Computed values

Calculations on tetragonal ordered AlAs0.75Sb0.25 (No. 121) with GGA-PBEsol yield a mean electron effective mass of 0.18 electron masses. Calculations on tetragonal KCdSb (No. 129) with PET-OMAD-S (machine-learned potential) yield a bulk modulus of 23 GPa.